Calculations on the reaction Ru(dmbd)(CO)3 → Ru(dmbd)(CO)2* + CO (Ru(dmbd)(CO)3 = tricarbonyl(2,3-dimethylbutadiene)ruthenium) on TiN(111):NH (one NH in each N site of the next layer to grow) (0.93 nm² cell, gas at 10 Pa) with transition-state theory on optB88-vdW//r²SCAN+rVV10 (remark: r2SCAN+rVV10 missed its lab check on sticking probabilities; a product has no bond to the surface, and might desorb; the saddle may be that of another motion) yield a log10 of the reverse rate constant in s⁻¹ (250 °C) of 9.8.